Calculations on ZnAu3Y4 in P4/mmm with OFR2 yield a N(E) within ~0.4 eV of EF of 0.670 states/eV per atom.
With vdW-DF2, we obtain for Ca-site Hf (8-fold site) in Ag5MgCa4 in P4/mmm (1 in 16) a N(E) within ~0.4 eV of EF of 0.609 states/eV per atom.
Calculations on a neutral Zr-on-Mg antisite (site 4 of 5) in ZrMg14Ca in P4/mmm (32-atom cell) with r2SCAN+rVV10 yield a N(E) within ~0.4 eV of EF of 0.561 states/eV per atom.
With r²SCAN, we obtain for a neutral O vacancy defect in Cu3SrO4 in Pm-3n (32-atom cell) a N(E) within ~0.4 eV of EF of 0.400 states/eV per atom.
With HSE06, we obtain for In4CoPd in P4/mmm a N(E) within ~0.4 eV of EF of 0.421 states/eV per atom, a Voigt–Reuss–Hill shear modulus of 35.83 GPa, an aggregate Young's modulus Y (VRH) of 95.13 GPa, a C11 of 138.2 GPa, a C12 of 68.97 GPa and a C13 of 69.07 GPa.
With HSE12, we obtain for a neutral Al vacancy defect (site 2 of 3) in Al8CoHf2 in P4/mmm (33-atom cell) a N(E) within ~0.4 eV of EF of 0.263 states/eV per atom.
Calculations on Pt-site Al in PtRh3Y4 in P4/mmm (1 in 4) with r²SCAN yield a N(E) within ~0.4 eV of EF of 0.497 states/eV per atom.
With r2SCAN+SOC, we obtain for Ag substituting for Ir (site 3 of 3) in W2Ru3Ir3 in Pm (1 in 12) a N(E) within ~0.4 eV of EF of 0.504 states/eV per atom.
With PBEsol, we obtain for SnGa2Ba2GeSb6 in Pm a N(E) within ~0.4 eV of EF of 0.257 states/eV per atom and an E_mix (ref. BaGaSnSb3 and BaGaGeSb3, both P21/m) of 0.690 meV atom⁻¹.
With HSE06, we obtain for kotulskite (PdTe) a N(E) within ~0.4 eV of EF of 0.417 states/eV per atom.
With PBEsol, we obtain for Mn3Si in Fm-3m (remark: doubtful) a N(E) within ~0.4 eV of EF of 0.955 states/eV per atom, a spin polarization near the Fermi level of 66.13 % and a maximum local spin moment of 2.190 Bohr magnetons. When it is measured, the ordered moment is 2 μB (Heusler type, for Mn, Mn I site, approximate).
With r2SCAN+D3(BJ)-ATM, we obtain for Nb3B2 in P4/mbm a N(E) within ~0.4 eV of EF of 0.292 states/eV per atom.
With r²SCAN, we obtain for a neutral Fe-on-Ta antisite in Fe4MoTa in F-43m (24-atom cell) a N(E) within ~0.4 eV of EF of 0.784 states/eV per atom, a spin polarization near the Fermi level of 12.17 %, a total spin magnetic moment of the cell of 43.15 Bohr magnetons and a maximum local spin moment of 3.167 Bohr magnetons.
With HSE06, we obtain for Hf6N2O in P-31m a N(E) within ~0.4 eV of EF of 0.474 states/eV per atom.
Calculations on neutral interstitial Cu in Cu10MgSr in Pmmm (24-atom cell) with LDA yield a N(E) within ~0.4 eV of EF of 0.334 states/eV per atom.
Calculations on luzonite (Cu3AsS4) with PBEsol yield a N(E) within ~0.4 eV of EF of 0.257 states/eV per atom.
Calculations on Mo2W3Ta3 in P-1 with r²SCAN yield a N(E) within ~0.4 eV of EF of 0.510 states/eV per atom.
With r2SCAN+rVV10, we obtain for Ag-site Pb (next to 8 Ag and 4 Ga) in SnGaAg6 in P4/mmm (1 in 24) (remark: doubtful) a N(E) within ~0.4 eV of EF of 0.293 states/eV per atom.
Calculations on a neutral Zr vacancy defect (8-fold site) in Sn3Zr5N in P63/mcm (36-atom cell) with r²SCAN yield a N(E) within ~0.4 eV of EF of 0.545 states/eV per atom.
With AM05, we obtain for ordered Sr0.75Ca0.25Zn in P4/mmm a N(E) within ~0.4 eV of EF of 0.625 states/eV per atom.
With PBEsol, we obtain for neutral H in an interstitial position in Co6FeGe in P-6m2 (24-atom cell) a N(E) within ~0.4 eV of EF of 1.200 states/eV per atom, a spin polarization near the Fermi level of -37.19 %, a total spin magnetic moment of the cell of 29.91 Bohr magnetons and a maximum local spin moment of 2.438 Bohr magnetons.
Calculations on Ga16Cd2Ag18Ca9 in Cm (middle pair) with PBEsol yield a N(E) within ~0.4 eV of EF of 0.480 states/eV per atom.
Calculations on Ge2BiInTe5 in P3m1 with LDA yield a N(E) within ~0.4 eV of EF of 0.310 states/eV per atom.
With LDA, we obtain for Au3Pd3V2 in Fmmm a N(E) within ~0.4 eV of EF of 1.138 states/eV per atom, a spin polarization near the Fermi level of 86.36 % and a maximum local spin moment of 2.081 Bohr magnetons.